Simulation summary

crystal & space group & case & theory & result \\
\hline
Mn$_5$Si & P4/mmm & - & DFT-PBEsol & density of states within about 0.2 eV of the Fermi level 1.097 states/eV per atom; spin polarisation near the Fermi level 42.99 %; shear modulus (Hill average) 128.6 GPa; Young's modulus (Hill average) 332.6 GPa; elastic constant C11 404.9 GPa; elastic constant C12 175.2 GPa \\
Fe$_5$WSi$_4$ & - & film, in (110) orientation,, thickness: approx. 8 Å, indexing: ordered cell & BEEF-vdW & work function 5.0 eV \\